## monoclinic Sr3Sm2PuN6 (C2/m)
r2SCAN meta-GGA results
remark: 4f levels left out
formation energy with SOC: -1.309 eV per atom